Compound; Symmetry; System; Method; Remark; Overall reaction energy per atom removed [eV]
bulk ScF3; Pm-3m; etch reaction ScF3(s) + CO(g) → ScF3(CO)(g); RPBE//r2SCAN+rVV10; only r2SCAN+rVV10 has a lab check's verdict; 2.03
amorphous Al2O3 with 7.2 F per nm²; -; reaction Al* + 3 F* + 2 CH4(g) → Al vacancy + AlF(CH3)2(g) + 2 HF(g) at a top Al atom (originally bonded to 2 O and 2 F), 1.11 nm² cell; HSE06-D3(BJ)//r2SCAN+rVV10; "r2SCAN+rVV10 missed its lab check on which materials etch; one patch of a glass that a learned potential made; the surface is metastable, as it has a lower form"; 6.75
fluorinated β-Ga2O3(010), with 11.6 F per nm²; -; reaction Ga* + 3 F* + H(Me2amd)(g) → Ga vacancy + GaF2(Me2amd)(g) + HF(g) (Me2amd = N,N'-dimethylacetamidinate) at a top Ga atom (originally bonded to 3 F and 2 O), 1.37 nm² cell; RPBE//r2SCAN+rVV10; "r2SCAN+rVV10 missed its lab check on which materials etch; the surface is metastable, as it has a lower form"; 1.70
AlF3 in amorphous form; -; reaction Al* + 3 F* + H(Me2amd)(g) → Al vacancy + AlF2(Me2amd)(g) + HF(g) (Me2amd = N,N'-dimethylacetamidinate) at a top Al atom (originally bonded to 5 F), lateral cell area of 1.39 nm²; ωB97M-V//r2SCAN+rVV10; "r2SCAN+rVV10 missed its lab check on which materials etch; one site of one small amorphous model"; 3.80
(110) MgF2 surface; -; reaction Mg* + 2 F* + 2 HCl(g) → Mg vacancy + MgCl2(g) + 2 HF(g) at a top Mg atom (originally bonded to 5 F), lateral cell area of 1.58 nm²; HSE06-D3(BJ)//r2SCAN+rVV10; r2SCAN+rVV10 missed its lab check on which materials etch; 5.43
fluorinated wurtzite ZnO (10-10) surface with an F coverage of 11.9 nm⁻²; -; reaction Zn* + 2 F* + 2 Ga(NMe2)3(g) → Zn vacancy + Zn(NMe2)2(g) + 2 GaF(NMe2)2(g) at a top Zn atom (originally bonded to 4 F and 1 O), lateral cell area of 1.34 nm²; HSE06-D3(BJ)//r2SCAN+rVV10; "r2SCAN+rVV10 missed its lab check on which materials etch; the last uptake includes an O atom's return to its site; the surface is metastable, as it has a lower form"; 2.41
CoCl2 bulk; R-3m; etch reaction CoCl2(s) + PEt3(g) → CoCl2(PEt3)(g); HSE06-D3(BJ)//r2SCAN+rVV10; "only r2SCAN+rVV10 has a lab check's verdict; another spin state is close in energy"; 0.78
LaF3 bulk; P-3c1; etch reaction LaF3(s) + 2 CH3COOH(g) → LaF(CH3COO)2(g) + 2 HF(g); HSE06-D3(BJ)//r2SCAN+rVV10; only r2SCAN+rVV10 has a lab check's verdict; 4.03
amorphous HfO2 at zero adsorbate coverage; -; reaction Hf* + 4 CF3COOH(g) → Hf vacancy holding 4 H + Hf(CF3COO)4(g) at a top Hf atom (originally bonded to 5 O), lateral cell area of 1.19 nm²; RPBE//r2SCAN+rVV10; "r2SCAN+rVV10 missed its lab check on which materials etch; one patch of a glass that a learned potential made"; -2.10
(-111)-oriented β-ZrF4 surface; -; reaction Zr* + 4 F* + H(Me2amd)(g) → Zr vacancy + ZrF3(Me2amd)(g) + HF(g) (Me2amd = N,N'-dimethylacetamidinate) at a top Zr atom (originally bonded to 6 F), lateral cell area of 1.80 nm²; r2SCAN+rVV10; this method missed its lab check on which materials etch; 3.04
InF3 bulk; R-3c; etch reaction InF3(s) + H2(g) → InHF2(g) + HF(g); HSE06-D3(BJ)//r2SCAN+rVV10; only r2SCAN+rVV10 has a lab check's verdict; 3.24
(10-14) NiCl2 surface; -; reaction Ni* + 2 Cl* + 2 THF(g) → Ni vacancy + NiCl2(THF)2(g) at a top Ni atom (originally bonded to 5 Cl), lateral cell area of 1.44 nm²; ωB97M-V//r2SCAN+rVV10; not checked against measurements; 1.40
bulk HfF4; C2/c; etch reaction HfF4(s) + 2 HCOOH(g) → HfF2(HCOO)2(g) + 2 HF(g); ωB97M-V//r2SCAN+rVV10; only r2SCAN+rVV10 has a lab check's verdict; 2.99
HfF4 in amorphous form; -; reaction Hf* + 4 F* + 2 Si(CH3)3(OCH3)(g) → Hf vacancy + HfF2(OCH3)2(g) + 2 SiF(CH3)3(g) at a top Hf atom (originally bonded to 6 F), lateral cell area of 1.39 nm²; r2SCAN+rVV10; "this method missed its lab check on which materials etch; one site of one small amorphous model"; 2.71
AlOF in amorphous form; -; reaction Al* + 3 F* + 3 Hhfac(g) → Al vacancy + Al(hfac)3(g) + 3 HF(g) at a top Al atom (originally bonded to 4 F and 2 O), rebuilt surface, 1.39 nm² simulation cell; rev-vdW-DF2//r2SCAN+rVV10; "r2SCAN+rVV10 missed its lab check on which materials etch; one site of one small amorphous model"; 3.45
bulk MgCl2; R-3m; etch reaction MgCl2(s) + 2 H(Me2amd)(g) → Mg(Me2amd)2(g) + 2 HCl(g) (Me2amd = N,N'-dimethylacetamidinate); RPBE//r2SCAN+rVV10; only r2SCAN+rVV10 has a lab check's verdict; 2.31